{"compound": "HfO2(-111) (monoclinic, fluorinated, F coverage 18.3 nm⁻²)", "system": "surface Hf atom (bonded to 3 O and 5 F, and to N of the adsorbate; 1.6 Å below the adsorbate-free surface's top heavy atom) beside intact adsorbed Hf(NMe2)4, at a coverage of 0.76/nm²", "method": "r2SCAN+rVV10", "remark": "the surface is metastable, as it has a lower form; a bond of the surface opens", "shortest bond length Hf-O [Å]": 1.99, "longest bond length Hf-O [Å]": 2.28, "shortest bond length Hf-F [Å]": 2.15, "longest bond length Hf-F [Å]": 2.59, "bond length Hf-N (to the adsorbate) [Å]": 2.45}